{"formula": "Cd₂Zn₃S₄Se(100) surface", "sg": "I-4m2, no. 119", "case": "d_slab = 7.9 Å", "xc": "GGA-PBEsol", "surface energy γ [J/m^2]": 0.44}
{"formula": "Mg₂Cd₃STe₄(010) surface", "sg": "Cm, no. 8", "case": "d_slab = 6.7 Å", "xc": "HSE", "surface energy γ [J/m^2]": 0.32}
{"formula": "Pt₅Ag(010) surface", "sg": "Cmmm, no. 65", "case": "d_slab = 11.8 Å", "xc": "GGA-PBEsol", "surface energy γ [J/m^2]": 2.25}
{"formula": "RhPt(110) surface", "sg": "I4₁/amd, no. 141", "case": "d_slab = 6.8 Å", "xc": "PET-OMat-S (machine-learned potential)", "surface energy γ [J/m^2]": 2.15}
{"formula": "L21 TaNi₂Ga(110) surface", "case": "d_slab = 8.4 Å", "xc": "SevenNet-l3i5 (machine-learned potential)", "surface energy γ [J/m^2]": 1.44}
{"formula": "CaSc2Zn9", "sg": "C2/m", "case": "(100) surface, 8.5 Å film", "xc": "GGA-PBEsol", "surface energy γ [J/m^2]": 1.31}
{"formula": "Sc4Pt2AgZn", "sg": "R-3m", "case": "(11-20) surface, 7.0 Å film", "xc": "HISS", "remark": "doubtful: it includes the strain energy of another functional's geometry", "surface energy γ [J/m^2]": 1.31}
{"formula": "IrPTe(100) surface", "sg": "Pmn2₁, no. 31", "case": "d_slab = 9.6 Å", "xc": "PET-MAD-S 1.6+D3(BJ) (machine-learned potential)", "surface energy γ [J/m^2]": 1.69}
{"formula": "Rb₂PdH₄(100) surface", "sg": "I4/mmm, no. 139", "case": "d_slab = 6.0 Å", "xc": "GGA-PBEsol", "surface energy γ [J/m^2]": 0.20}
{"formula": "PdAu₄Ag₄(001) surface", "sg": "I4/mmm, no. 139", "case": "d_slab = 8.0 Å", "xc": "HSE", "remark": "doubtful: it includes the strain energy of another functional's geometry", "surface energy γ [J/m^2]": 0.99}
{"formula": "LaN2", "sg": "C2/c", "case": "(010) surface, 8.2 Å film", "xc": "r²SCAN", "surface energy γ [J/m^2]": 1.10}
{"formula": "TaPt", "sg": "Pmma", "case": "(110) surface, 9.5 Å film", "xc": "EAM (force field)", "remark": "doubtful: the cells may differ in a second way, such as a distortion that only some of them made, so their differences needn't come from the stated change", "surface energy γ [J/m^2]": 1.77}
{"formula": "Ga₅P₃Sb₂(100) surface", "sg": "Imm2, no. 44", "case": "d_slab = 8.1 Å", "xc": "r2SCAN+D3(BJ)", "surface energy γ [J/m^2]": 0.80}
{"formula": "In2CuAu3Sn3", "sg": "P3m1", "case": "(11-20) surface, 6.9 Å film", "xc": "GGA-PBEsol", "surface energy γ [J/m^2]": 0.66}
{"formula": "Y₆In₂N(111) surface", "sg": "Fm-3m, no. 225", "case": "d_slab = 22.1 Å", "xc": "r2SCAN+D3(BJ)-ATM", "surface energy γ [J/m^2]": 1.19}
{"formula": "Mo₂Rh₂Pt₅(100) surface", "sg": "C2/m, no. 12", "case": "d_slab = 8.2 Å", "xc": "r²SCAN", "surface energy γ [J/m^2]": 2.28}